Calculated properties

Crystal & Symmetry & Case & Method & Remark & Calculated band gap [eV] & experimental value \\
\hline
CuAl₇ & C2/m & - & HSE06 & - & 0.00 & - \\
Rb₃NaAuICl₂ & Pm & shear strain of +2.25% between the [100] and [010] directions & PBEsol+D3 & - & 2.96 & - \\
La₄S₂TeSeH₄ & C2/m & +1.5% biaxial strain in (010), no Poisson relaxation & DSH+SOC & - & 2.91 & - \\
ordered In₀.₄Sc₀.₄Al₀.₂N & R3m & lattice parameters set to Y₂Sc₂AlN₅ values & HSE06 & - & 2.13 & - \\
La₃CaAu & Pm3̄m & lattice parameters set to Sr₃CaAu values & PBEsol & - & 0.00 & - \\
Ti₃Ir₂NiAl₃ & P6̄2m & +1.5% biaxial strain parallel to (0001) & BEEF-vdW & - & 0.00 & - \\
germanium diselenide & C222 & lattice parameters set to SiSe₂ values & HSE06+D3(BJ) & doubtful & 0.62 & unstrained GeSe2 (amorphous, glass): optical gap = 2.24 eV (approximate) \\
LuInF4 & C2/c & - & HSE06 & - & 3.41 & - \\
InB4N3P2 & Imm2 & - & PBEsol & - & 0.82 & - \\
Ca₃Sn₂PbTe₆ & C2/m & +1% biaxial strain in (001), no Poisson relaxation & HSE06 & - & 0.80 & - \\
Hg₂ZnSTe₂ & Cm & - & rVV10 & - & 0.00 & - \\
Al2CO & P-4m2 & - & RS-DDH & - & 2.20 & - \\
zinc-blende indium phosphide & - & - & r2SCAN & - & 1.04 & band gap = 1.35 eV (300 K) \\
ZrNb₄VN₆ & R3 & - & HISS & - & 0.00 & - \\
Ca₃Cd₂Cu₂As₄ & P3̄m1 & -0.75% biaxial strain parallel to (112̄0) & HISS & - & 1.21 & - \\
TiNbNi₈Ga₂ & P1̄ & - & HSE06 & - & 0.00 & - \\